the gas-phase ion-pair formation e⁻ + Ta(NH2)5 → Ta(NH2)4⁺ + NH2⁻ + e⁻ by r2SCAN-D4//ωB97X-D3(BJ) (remark: not checked against measurements) => thermochemical threshold at 0 K 7.84 eV
gas-phase dissociative ionization e⁻ + GaMe(SH) → GaMe + SH⁺ + 2 e⁻ by CCSD(T)//ωB97X-D3(BJ) (remark: not checked against measurements) => thermochemical threshold at 0 K 12.33 eV
the gas-phase dissociative ionization e⁻ + SbO(OH) → SbO⁺ + OH + 2 e⁻ by CCSD(T)//ωB97X-D3(BJ) (remark: not checked against measurements) => thermochemical threshold at 0 K 11.68 eV
the gas-phase dissociative ionization e⁻ + ScI2(OH) → ScI(OH) + I⁺ + 2 e⁻ by r2SCAN-D4//ωB97X-D3(BJ) (remark: not checked against measurements; includes a large, rough spin-orbit shift) => thermochemical threshold at 0 K 14.21 eV
gas-phase dissociative electron attachment e⁻ + GeMe(OH) → Ge(OH) + CH3⁻ by CCSD(T)//ωB97X-D3(BJ) (remark: not checked against measurements) => thermochemical threshold at 0 K 2.74 eV
the gas-phase dissociative electron attachment e⁻ + NFBr2 → NFBr + Br⁻ by r2SCAN-D4//ωB97X-D3(BJ) (remark: not checked against measurements) => thermochemical threshold at 0 K -2.26 eV
gas-phase dissociative electron attachment e⁻ + PH2(tBu) → PH2⁻ + tBu by CCSD(T)//ωB97X-D3(BJ) (remark: not checked against measurements) => thermochemical threshold at 0 K 1.60 eV
the gas-phase dissociative electron attachment e⁻ + GeF4(py) → GeF4⁻ + pyridine, py: pyridine by ωB97M-V//ωB97X-D3(BJ) (remark: not checked against measurements) => thermochemical threshold at 0 K -0.69 eV
gas-phase ion-pair formation e⁻ + ZnEt → Zn⁺ + C2H5⁻ + e⁻ by PBE0-D3(BJ)//ωB97X-D3(BJ) (remark: not checked against measurements) => thermochemical threshold at 0 K 10.16 eV
gas-phase dissociative electron attachment e⁻ + ZnMe(NCO) → ZnMe + NCO⁻ by CCSD(T)//ωB97X-D3(BJ) (remark: not checked against measurements) => thermochemical threshold at 0 K 1.19 eV
gas-phase dissociative electron attachment e⁻ + AlMe2(nPr) → AlMe2 + nPr⁻ by CCSD(T)//ωB97X-D3(BJ) (remark: not checked against measurements) => thermochemical threshold at 0 K 3.38 eV
the gas-phase dissociative electron attachment e⁻ + TaCl4(OEt) → TaCl3(OEt)⁻ + Cl by PBE0-D3(BJ)//ωB97X-D3(BJ) (remark: not checked against measurements) => thermochemical threshold at 0 K 2.52 eV
the gas-phase ion-pair formation e⁻ + C2F3Br → CFBr⁺ + CF2⁻ + e⁻, parent molecule: bromotrifluoroethylene by CCSD(T)//ωB97X-D3(BJ) (remark: not checked against measurements) => thermochemical threshold at 0 K 13.23 eV
the gas-phase dissociative ionization e⁻ + SiClBr2I → SiBr2I + Cl⁺ + 2 e⁻ by r2SCAN-D4//ωB97X-D3(BJ) (remark: not checked against measurements) => thermochemical threshold at 0 K 17.31 eV
H⁻ formation via the gas-phase ion-pair process CuH + e → H⁻ + Cu⁺ + e by ωB97M-V//ωB97X-D3(BJ) (remark: not checked against measurements) => thermochemical threshold at 0 K 9.70 eV
dissociative electron attachment to gas-phase SiClBr2 yielding Br⁻ and SiClBr by B2GP-PLYP-D3(BJ)//ωB97X-D3(BJ) (remark: not checked against measurements) => thermochemical threshold at 0 K -1.05 eV
dipolar dissociation (DD) channel e⁻ + MoOF4 → F⁻ + [MoOF3]⁺ + e⁻ (gas phase) by PBE0-D3(BJ)//ωB97X-D3(BJ) (remark: not checked against measurements) => thermochemical threshold at 0 K 10.19 eV
gas-phase reaction e + GeBr → Br⁺ + Ge + 2e by CCSD(T)//ωB97X-D3(BJ) (remark: not checked against measurements; an atom's spin-orbit lowering may be too small) => thermochemical threshold at 0 K 15.09 eV
gas-phase dissociative electron attachment e⁻ + SiMeEt → SiMe⁻ + C2H5 by ωB97M-V//ωB97X-D3(BJ) (remark: not checked against measurements) => thermochemical threshold at 0 K 2.34 eV
production of SiCl3⁻ plus ZrCl3 by dissociative attachment of a free electron to vapor-phase Zr(SiCl3)Cl3 by B2GP-PLYP-D3(BJ)//ωB97X-D3(BJ) (remark: not checked against measurements) => thermochemical threshold at 0 K -0.27 eV
the gas-phase ion-pair formation e⁻ + BiPh → Bi⁺ + Ph⁻ + e⁻ by CCSD(T)//ωB97X-D3(BJ) (remark: not checked against measurements; an atom's spin-orbit lowering may be too small) => thermochemical threshold at 0 K 8.36 eV
dissociative electron attachment to gas-phase WO2F yielding O⁻ and WOF by PBE0-D3(BJ)//ωB97X-D3(BJ) (remark: not checked against measurements) => thermochemical threshold at 0 K 5.60 eV
gas-phase dissociative electron attachment e⁻ + AlH(NHtBu) → AlH⁻ + NHtBu by B2GP-PLYP-D3(BJ)//ωB97X-D3(BJ) (remark: not checked against measurements) => thermochemical threshold at 0 K 2.75 eV
the gas-phase dissociative ionization e⁻ + ZnEt(OEt) → ZnEt⁺ + OEt + 2 e⁻ by ωB97M-V//ωB97X-D3(BJ) (remark: not checked against measurements; a structure keeps a stray imaginary mode) => thermochemical threshold at 0 K 10.60 eV
gas-phase dissociative ionization e⁻ + Ru(allyl)I(CO)2 → Ru(allyl)(CO)2 + I⁺ + 2 e⁻ by ωB97M-V//ωB97X-D3(BJ) (remark: not checked against measurements; includes a large, rough spin-orbit shift) => thermochemical threshold at 0 K 12.37 eV
gas-phase dissociative ionization e⁻ + Cu(nacnac)(CO) → Cu(nacnac) + CO⁺ + 2 e⁻, nacnac: N,N'-dimethyl-2,4-pentanediiminato by r2SCAN-D4//ωB97X-D3(BJ) (remark: not checked against measurements) => thermochemical threshold at 0 K 15.67 eV
gas-phase dissociative electron attachment e⁻ + MoO2(acac) → MoO2⁻ + acac, acac: acetylacetonato by r2SCAN-D4//ωB97X-D3(BJ) (remark: not checked against measurements) => thermochemical threshold at 0 K 3.19 eV
gas-phase dissociative ionization e⁻ + GaH(NEtMe) → GaH⁺ + NEtMe + 2 e⁻ by B2GP-PLYP-D3(BJ)//ωB97X-D3(BJ) (remark: not checked against measurements) => thermochemical threshold at 0 K 10.07 eV
the gas-phase dissociative ionization e⁻ + Mo(EtCp)(CO)(NO) → Mo(EtCp)(CO)⁺ + NO + 2 e⁻ by B2GP-PLYP-D3(BJ)//ωB97X-D3(BJ) (remark: not checked against measurements) => thermochemical threshold at 0 K 10.22 eV
dipolar dissociation (DD) channel e⁻ + ReO2Br → Br⁻ + [ReO2]⁺ + e⁻ (gas phase) by B2GP-PLYP-D3(BJ)//ωB97X-D3(BJ) (remark: not checked against measurements; a ground state's spin is unsure) => thermochemical threshold at 0 K 10.11 eV
reaction NbFCl2(g) + e⁻ → NbCl2⁺(g) + F(g) + 2e⁻ by r2SCAN-D4//ωB97X-D3(BJ) (remark: not checked against measurements) => thermochemical threshold at 0 K 13.89 eV
gas-phase dissociative ionization e⁻ + CHF2CHF → CHF=CHF + F⁺ + 2 e⁻, parent molecule: 1,2,2-trifluoroethyl radical by ωB97M-V//ωB97X-D3(BJ) (remark: not checked against measurements) => thermochemical threshold at 0 K 19.84 eV